According to optB88-vdW//rev-vdW-DF2, Al(C2H5)2Cl adspecies on the Al termination of RuAl(100) (remark: the same calculation in rev-vdW-DF2 missed its lab check on binding energies) has a harmonic Gibbs free energy of adsorption at 10 Pa and 200 °C of -0.52 eV, a harmonic Gibbs free energy of adsorption at 10 Pa and 300 °C of -0.22 eV and a harmonic Gibbs free energy of adsorption at 10 Pa and 400 °C of 0.08 eV.